| Crystal | Space group | Functional | Excess enthalpy over a mechanical mixture of I-42m Ti3Pt4Bi4 and I-42m Ti3Ni4Bi4 [meV per atom] |
|---|---|---|---|
| Ti3NiPt3Bi4 | Cm, #8 | HSE06 hybrid DFT | 5.800 |